Calculated properties

1. amorphous indium gallium zinc oxide with an atomic ratio of In:Ga:Zn = 1:4:1, Ga atom (bonded to 4 O at 1.81 to 1.89 Å) (the higher in coupling of 2 such), pristine structure from quench run 8: r²SCAN (remark: such values missed their lab check; a learned potential made the glass) ⁷¹Ga quadrupole coupling constant (C_Q) -16.6 MHz, asymmetry parameter of the nuclear quadrupole interaction 0.34
2. gaseous Ir(SiH3)(CO)3, name: tricarbonyl(silyl)iridium: G0W0@ωB97X-D3(BJ)//ωB97X-D3(BJ) (remark: not checked against measurements) ionization energy of occupied level 1, counted from the highest, degenerate levels grouped 8.6 eV, ionization energy of occupied level 2, counted from the highest, degenerate levels grouped 9.4 eV, ionization energy of occupied level 3, counted from the highest, degenerate levels grouped 9.8 eV, ionization energy of occupied level 4, counted from the highest, degenerate levels grouped 9.9 eV, ionization energy of occupied level 5, counted from the highest, degenerate levels grouped 10.7 eV, ionization energy of occupied level 6, counted from the highest, degenerate levels grouped 12.1 eV
3. ZnO in the NaCl (B1) structure containing 8.33% sodium and 8.33% aluminum on the metal sites, zero external stress, random alloy modelled by one Zn40Na4Al4O48 SQS: r2SCAN+rVV10 effective number of nearest neighbors of O 5.6, mean O bond length 2.104 Å
4. initially clean buckled-dimer Si(100)-p(2×2) with 13.5 F atoms added per nm², one impact of a neutral 50 eV Ar atom, incidence angle 0° from the normal, aiming point displaced 0.1 Å from the centre of the widest gap between the outermost atoms, closest approach of the incident line 1.44 Å to F 0.5 Å down and 0.89 Å to Si 3.5 Å down from the top, substrate temperature 0 K, depths taken below the uppermost host atom, with negative values above it: r2SCAN molecular dynamics (remark: one trajectory, not a mean) nearest-neighbor distance of the projectile at t = 26.8 fs 2.06 Å, nearest-neighbor distance of the projectile at t = 31.4 fs 2.06 Å, nearest-neighbor distance of the projectile at t = 39 fs 1.41 Å, nearest-neighbor distance of the projectile at t = 95.3 fs 3.07 Å, nearest-neighbor distance of the projectile at t = 221.3 fs 2.13 Å, nearest-neighbor distance of the projectile at t = 347.3 fs 2.87 Å
5. monoclinic ZrO2 in P21/c, Cd on Zr's site, charge -1, spin 1/2, about C1 symmetry, nucleus: Cd with 7 O at 2.16 to 2.48 Å, part of the defect, 2.48 Å from the atom with the most spin: r2SCAN on HSE06 geometries (remark: this charge is never the stable one) atomic spin population (Voronoi partitioning) 0.024 electrons
6. surface-hydroxylated m-HfO2(-111) (2.3 OH_t and 2.3 OH_br per nm²), Cl atom (bonded to Nb, and to Hf of the surface; Cl-Nb 2.58 Å, Cl-surface Hf 2.81 Å) of intact adsorbed NbCl5, adsorbed at a surface density of 0.76 × 10¹⁴ per cm²: HSE06 ΔSCF on r2SCAN+rVV10 geometries (remark: not checked against measurements; a bond of the surface opens) Cl 2p3/2 core-electron binding-energy shift relative to molecular NbCl5 in the gas phase, Cl bound to Nb, mean over 5 atoms -2.16 eV
7. molybdenum in Im-3m, H_i–P_Mo defect pair, supercell with 108 lattice sites: PBEsol on rescaled r2SCAN geometries (remark: not checked against measurements) binding energy (most stable structure identified, positive for attraction and negative for repulsion) 0.060 eV
8. BiSbTe3 in P2/m, C_Te defect, ordered alloy, Wyckoff position 1a, neighbors: 4 Sb + 2 Bi, mean distance 3.21 Å, elemental reservoirs: rev-vdW-DF2 with HSE06 band edges (remark: an unsure finite-size correction; not checked against measurements) defect formation energy at mid-gap 4.36 eV, equilibrium charge state for a mid-gap Fermi level -2 e
9. Al3Hf in I4/mmm, free-standing (001) nanofilm (thickness 2.88 nm), D0₂₂ structure, 13 atomic layers, Al-terminated on both faces: RPBE on rescaled r2SCAN geometries (remark: this method missed its lab check on elements' work functions) Φ 4.19 eV
10. gaseous MoOFCl, name: chlorofluorooxomolybdenum: binary-encounter-Bethe (BEB) theory on G0W0 levels//ωB97X-D3(BJ) (remark: not checked against measurements) total cross section for ionization by electron impact at 70 eV 10.3 Å², total cross section for ionization by electron impact at 100 eV 10.4 Å², total cross section for ionization by electron impact at 200 eV 8.68 Å², total cross section for ionization by electron impact at 500 eV 5.34 Å², total cross section for ionization by electron impact at 1000 eV 3.30 Å²
11. Ru(tmm)(CO)2 + SiHCl3 → RuH(SiCl3)(tmm)(CO)2 (oxidative addition, gas phase), tmm: trimethylenemethane: PBE0-D3(BJ)//ωB97X-D3(BJ) (remark: the same calculation in ωB97M-V missed its lab check on transition metals' reaction enthalpies; a species has a lower, rearranged form; the bond is only partly broken in the product) ΔHr(T = 298 K) -132.6 kJ/mol
12. oxygen interstitial (O_i) in the vicinity of the bixbyite In2O3(001)–amorphous Al2O3 interface, depth 2.7 Å in a-Al2O3 from interface 2, q = +2: 1 Al, 1 In and 1 O neighbours, q = -2: 2 Al and 2 In neighbours: TASK (remark: one site in one model; the glass itself may hold the carrier; not converged with the cell's size; its depth differs with its charge; the same calculation in HSE06 missed its lab check) thermodynamic charge transition level ε(+2/0) above the valence-band maximum of bixbyite In2O3 0.52 eV
13. (1-102) surface of α-Al2O3 with 1.6 HBr per nm² adsorbed on the clean surface, lateral cell area of 1.22 nm²: RPBE//r2SCAN+rVV10 ΔE_vac vs. the unmodified surface (referenced to the potential deep in the slab) 0.98 eV
14. beta-gallium(III) oxide in C2/m, Ca_Ga–Fe_Ga center, charge -1, spin 5/2, on the Ga site with 6 O at a mean 2.00 Å and the Ga site with 6 O at a mean 2.00 Å, about C1 symmetry, nucleus: O with 2 Ga at 1.82 to 1.92 Å and 1 Fe at 1.98 Å, 1.98 Å from the atom with the most spin: HSE (remark: the sign means little, as η is near 1) eQV_zz/h at the ¹⁷O nucleus 4.18 MHz, nuclear quadrupole coupling asymmetry η 0.92
15. slab model of the tetragonal Hf0.5Zr0.5O2 (001) surface (P42/nmc, free-standing, 6 cation layers), indexing cell 3.6 × 3.6 × 5.2 Å, alternate-plane Hf/Zr order, adsorbate per face: 1 O as peroxide per 26 Å²: HSE06 on r2SCAN+rVV10 geometries (remark: not checked against measurements; the bare film is only metastable; it may have no barrier to the lower form; only metastable) energy to add oxygen from O2 to the adsorbate-free film as peroxide, per added atom (negative if downhill) 0.238 eV, ionisation potential shift relative to the clean slab (measured from the bulk valence band maximum, averaged over the two faces) 0.01 eV
16. α-cristobalite SiO2(101) with 4.9 single Si-OH groups per nm², reaction O-GaEt2* + OH → O-GaEt(OH)* + Et (ligand's substitution by a radical; following O-H* + GaEt3 → O-GaEt2* + C2H6; the grafted Ga is bonded to one O and one OH of the surface), 1.63 nm² slab cell: rev-vdW-DF2//r2SCAN+rVV10 (remark: not checked against measurements) net reaction energy including product desorption, from separated reactants to separated products -1.71 eV, best-site reaction energy including product desorption, from separated reactants to separated products (best of the sites found) -1.94 eV, ΔE_rxn from the separated reactants to the adsorbed products, prior to desorption -2.02 eV, ΔE_des of the gaseous product 0.30 eV
17. pristine (10-10)-oriented slab of wurtzite-phase ZnO, N atom (in FN; bonded to F, and to O of the surface) of reacted NF3 (split into FN (on O) and 2 × F (on Zn)), adsorbed at a surface density of 0.75 × 10¹⁴ per cm²: HSE06 ΔSCF on r2SCAN+rVV10 geometries (remark: not checked against measurements; other products may be lower; less sure, as electrons probably drifted into a level that the hole pulls down; functionals disagree widely) N 1s CLS relative to N coordinated to 3 F in an isolated NF3 molecule -5.53 eV
18. CH3OH* + F* → CH3O* + HF* step on the (100) surface of Ir: harmonic transition-state theory on rev-vdW-DF2 (remark: this method missed its lab check on barriers) log10 of the backward rate constant in site⁻¹ s⁻¹ at 300 °C and unit coverages 10.6
19. shorted thin-film capacitor of wurtzite-structured Zn0.67Mg0.33O(0001) with C-terminated TiC(111) as top and bottom electrodes, 8 cation planes thick, ordered alloy with zigzag chains of the rarer cation, rock-salt TiC strained to fit the film, single domain, at the interface that the polarization points away from: r2SCAN+rVV10 (remark: not checked against measurements; the electrode is strained by up to 6.1%; an electrode reconstructed; an interface reacted; the film reconstructed here) N_contacts/A for O(film)–Ti(electrode) 11.0 per nm², shortest distance from a film oxygen atom to an electrode titanium atom 1.85 Å, interatomic distance averaged over O(film)···Ti(electrode) contacts 1.96 Å, N_contacts/A for Zn(film)–C(electrode) 7.3 per nm², shortest distance from a film zinc atom to an electrode carbon atom 2.06 Å, interatomic distance averaged over Zn(film)···C(electrode) contacts 2.12 Å
20. cubic diamond (carbon), Zn_C defect, neutral defect with 2 unpaired electrons: r2SCAN + T-matrix and Boltzmann transport (remark: this method missed its lab check; leaves out scattering by the defect's spin or reorientation; rough, as its spin state depends on the k-points) threshold defect concentration (10% decrease in lattice thermal conductivity κ_lat, 300 K) 5.8e+17 cm⁻³, threshold defect concentration (50% decrease in lattice thermal conductivity κ_lat, 300 K) 8.9e+18 cm⁻³
21. amorphous W39Si23N38 with one added V atom, relaxed from the largest voids, site-averaged: r²SCAN (remark: a learned potential made the glass) V Bader charge in the transition state for the lowest-barrier migration hop 1.28 e, V Bader volume in the transition state for the lowest-barrier migration hop 10.8 Å³, local magnetic moment of V at the transition state of the lowest-barrier jump 1.60 μ_B, distance between V and the closest neighboring atom at the saddle point of the lowest-barrier jump 1.94 Å
22. adlayer of hfac on Al/Cu-terminated θ-CuAl2(101), 1.88 nm² cell, hfac: hexafluoroacetylacetonate: rev-vdW-DF2 (remark: not checked against measurements; at best metastable in rev-vdW-DF2) integral formation energy per adsorbate at 3.2 nm⁻² coverage, vs. H2O(g), CH4(g), HF(g) and H2(g) 8.34 eV
23. amorphous In-Zn-O (In:Zn = 1:3) containing one interstitial N2 molecule, averaged over sites lining the voids: HSE06 (relaxed in HSE06) (remark: a learned potential made the glass; not checked against measurements; a lower hop is often missed; one hop doesn't show how mobile it is; the sites that gave a value needn't be typical) lowest barrier for an elementary N2 migration step at charge 0 1.46 eV
24. adsorbed Co monomer on a pseudomorphic Ni double layer on Cu(111): RPBE (remark: not checked against measurements; the added element's arrangement is assumed) minimum activation energy for surface diffusion by hopping 0.113 eV